- clean GaN(10-10), neutral Mg atom on Ga's site, 1.32 nm² cell: r²SCAN+rVV10 (remark: a carrier lies partly on the slab's underside) average Mg-host bond distance d_avg (surface atomic layer) 2.00 Å, bond length averaged over all bonds from a second-atomic-layer Mg atom to the host lattice 2.02 Å, average Mg–host bond length for Mg in the third atomic layer 2.05 Å, mean length of the Mg atom's bonds to the host (in the fourth atomic layer) 2.04 Å, average bond length between a Mg atom in the sixth atomic layer and its host neighbors 2.03 Å